rev-vdW-DF2//r²SCAN+rVV10 gives the reaction N-H* + MoF6 → N-MoF5* + HF on TiN(111), with a full layer of NH in the places of the next N (0.93 nm² cell) (remark: r2SCAN+rVV10 missed its lab check on barriers) a transition-state energy relative to the separated reactants of 0.12 eV.
HSE06-D3(BJ)//r²SCAN+rVV10 predicts that the reaction MoCl5 → MoCl4* + Cl* at a full inhibitor layer of octylphosphonic acid (bound by OctPO3H2 → OctPO3H2*; 4.5 per nm²), less one molecule per cell, on a-Al₂O₃ (7.2 OH/nm²) (cell footprint 1.11 nm²) (remark: not checked against measurements; an unconfirmed saddle; one patch of a glass that a learned potential made; the reference layer relaxed to a lower form; the slab has a lower form) has a transition-state energy relative to the separated reactants of 0.74 eV, a barrier height measured from the adsorbed state of 1.85 eV and a ΔE_TS, inhibited minus uninhibited surface, each at its best site of 2.71 eV.
optB88-vdW//r²SCAN+rVV10 gives the reaction [C4H9S]* + MoCl5 → Cl* + [C4H9S]MoCl4 at a full inhibitor layer of butanethiol (bound by BuSH → C4H9S* + H*; 4.4 per nm²) on clean NiSi(010) (Pnma setting, b the shortest axis) (cell footprint 1.13 nm²) (remark: not checked against measurements; from a constrained structure, not a true saddle; the products lie above the transition state; the slab has a lower form) a transition-state energy relative to the separated reactants of -0.21 eV.
rev-vdW-DF2//r²SCAN+rVV10 gives the reaction [C2H3O2]* + HfCp(OMe)3 → OMe* + [C2H3O2]Hf(C5H5)(OMe)2* (HfCp(OMe)3 = (cyclopentadienyl)trimethoxohafnium) at a full inhibitor layer of acetic acid (bound by AcOH → C2H3O2* + ½ H2; 6.7 per nm²), less one molecule per cell, on Cu(111) (clean surface) (cell footprint 1.48 nm²) (remark: not checked against measurements) a transition-state energy relative to the separated reactants of 0.74 eV, a barrier height measured from the adsorbed state of 1.37 eV and a ΔE_rxn (separated reactants → adsorbed products) of -0.41 eV.